* Bi$_{3}$SeS$_{3}$ (P2$_{1}$/m), selenium-site tellurium, 1 out of 4: r2SCAN+D3(BJ) density of states within about 0.4 eV of the Fermi level 0.238 states/eV per atom
* Pd$_{5}$CuSe$_{8}$ (I$\bar{4}$m2), neutral carbon in an interstitial position, 28 atoms per supercell: AM05 density of states within about 0.4 eV of the Fermi level 0.487 states/eV per atom
* Cr$_{2}$Co$_{3}$Ni$_{3}$ (Pmmm), nickel-site silver (next to 6 Co, 4 Cr and 2 Ni), 1 out of 12: r2SCAN+rVV10 density of states within about 0.4 eV of the Fermi level 1.192 states/eV per atom, spin polarisation near the Fermi level 23.28 %, net spin moment of the cell 41.25 μB, largest spin moment on one atom 2.564 μB
* marcasite-type RuN$_{2}$, nitrogen-site chlorine, 1 out of 16: r2SCAN+rVV10 density of states within about 0.4 eV of the Fermi level 0.384 states/eV per atom
* InGeGaTe$_{3}$ (P3m1), gallium-site silicon, 1 out of 4: HSEsol (remark: doubtful) density of states within about 0.4 eV of the Fermi level 0.289 states/eV per atom
* In$_{3}$LaY$_{2}$Ga$_{3}$ (Amm2): BEEF-vdW density of states within about 0.4 eV of the Fermi level 0.605 states/eV per atom, energy of mixing from InYGa and InLaGa in the P-62m structure 4.310 meV/atom
* MgIrP (Pnma): HSE06 hybrid DFT density of states within about 0.4 eV of the Fermi level 0.226 states/eV per atom
* TaW$_{4}$Ge$_{2}$Si$_{8}$ (I4/mmm), germanium-site gallium, 25% Ga-doped: SG4 density of states within about 0.4 eV of the Fermi level 0.197 states/eV per atom
* V (Im-3m), Ag substituting for V, 1 in 54: SOGGA density of states within about 0.4 eV of the Fermi level 1.534 states/eV per atom
* Zr5TaN6 (Pm): OFR2 density of states within about 0.4 eV of the Fermi level 0.322 states/eV per atom
* Y$_{2}$IrRh$_{3}$Ge$_{4}$ (P$\bar{4}$m2), neutral iridium self-interstitial, 30 atoms per supercell: DFT (PBEsol) density of states within about 0.4 eV of the Fermi level 0.421 states/eV per atom
* Hf$_{2}$Zr$_{3}$MoN$_{6}$ (P31m), neutral vacancy on the hafnium sublattice, 36 atoms per supercell: DFT (PBEsol) density of states within about 0.4 eV of the Fermi level 0.387 states/eV per atom
* Ba2AuCu (Amm2), neutral Ba vacancy (6-fold site), 24-atom cell: r2SCAN meta-GGA density of states within about 0.4 eV of the Fermi level 0.682 states/eV per atom
* Pt$_{2}$NiAgCu$_{8}$ (P2/m), neutral vacancy on the copper sublattice (site 3 of 5), 24 atoms per supercell: DFT (PBEsol) density of states within about 0.4 eV of the Fermi level 0.639 states/eV per atom
* TaRh$_{3}$Co$_{3}$Al (Amm2): DFT (PBEsol) density of states within about 0.4 eV of the Fermi level 1.160 states/eV per atom
* FeCo$_{8}$Ni$_{3}$ (P$\bar{3}$1m), neutral iron-on-nickel antisite defect (site 1 of 2), 36 atoms per supercell: DFT (PBEsol) density of states within about 0.4 eV of the Fermi level 1.069 states/eV per atom, spin polarisation near the Fermi level -53.05 %, net spin moment of the cell 54.11 μB, largest spin moment on one atom 2.561 μB
* Ca2MnPt4Ga3 (P-4m2), neutral Ca-on-Pt antisite (site 2 of 3), 30-atom cell: DFT (PBEsol) density of states within about 0.4 eV of the Fermi level 0.512 states/eV per atom, spin polarisation near the Fermi level -13.47 %, net spin moment of the cell 11.96 μB, largest spin moment on one atom 3.668 μB
* TaSi$_{2}$ (P3$_{2}$12), silicon-site chromium, 1 out of 18: HSE06 hybrid DFT density of states within about 0.4 eV of the Fermi level 0.255 states/eV per atom, spin polarisation near the Fermi level 3.46 %, net spin moment of the cell 3.886 μB, largest spin moment on one atom 3.449 μB
* Sc$_{2}$SnAs (R$\bar{3}$m), scandium-site lutetium, 1 out of 14: r2SCAN meta-GGA density of states within about 0.4 eV of the Fermi level 0.353 states/eV per atom
* ScPt9Sn2 (P4/mmm), In substituting for Sn, 1 in 4: DFT (PBEsol) density of states within about 0.4 eV of the Fermi level 0.515 states/eV per atom
* MgAg$_{5}$Zn$_{2}$ (I4/mcm), neutral silver-on-magnesium antisite defect, 32 atoms per supercell: DFT (PBEsol) density of states within about 0.4 eV of the Fermi level 0.266 states/eV per atom
* Nb$_{2}$Pd$_{4}$TlGa (Pmmm): HSE06 hybrid DFT density of states within about 0.4 eV of the Fermi level 0.537 states/eV per atom
* MgLa$_{2}$Si$_{2}$ (P4/mbm): HSE06 hybrid DFT density of states within about 0.4 eV of the Fermi level 0.292 states/eV per atom
* CrIrAl$_{2}$ (Fm$\bar{3}$m), neutral vacancy on the aluminum sublattice, 32 atoms per supercell: TM density of states within about 0.4 eV of the Fermi level 0.260 states/eV per atom, spin polarisation near the Fermi level -19.42 %, net spin moment of the cell 24.36 μB, largest spin moment on one atom 2.991 μB
* Ca$_{6}$Ag$_{16}$N (Im$\bar{3}$m), neutral silver self-interstitial, 46 atoms per supercell: MGGAC density of states within about 0.4 eV of the Fermi level 0.356 states/eV per atom
* Mo$_{6}$IrCu (Pm$\bar{3}$), neutral vacancy on the iridium sublattice, 32 atoms per supercell: HSE06 hybrid DFT density of states within about 0.4 eV of the Fermi level 0.752 states/eV per atom
* Pd$_{5}$AgP (P4/mmm), silver-site cadmium, 1 out of 4: DFT (PBEsol) density of states within about 0.4 eV of the Fermi level 0.530 states/eV per atom
* YPd$_{5}$Al$_{2}$ (Fmmm), aluminum-site nickel, 1 out of 8: r2SCAN meta-GGA density of states within about 0.4 eV of the Fermi level 0.388 states/eV per atom
* Ti$_{4}$CrN$_{5}$ (R$\bar{3}$m), neutral vacancy on the titanium sublattice (site 1 of 2), 40 atoms per supercell: DFT (PBEsol) density of states within about 0.4 eV of the Fermi level 0.403 states/eV per atom, spin polarisation near the Fermi level 3.49 %, net spin moment of the cell 7.843 μB, largest spin moment on one atom 1.936 μB
* Hf$_{4}$N$_{5}$ (I4/m): BEEF-vdW density of states within about 0.4 eV of the Fermi level 0.189 states/eV per atom
* Ba6NO3F2 (C2/m), neutral Ba vacancy (site 2 of 2), 36-atom cell: HISS density of states within about 0.4 eV of the Fermi level 0.130 states/eV per atom
* Nb2Mo2CN3 (P3m1): LAK density of states within about 0.4 eV of the Fermi level 0.393 states/eV per atom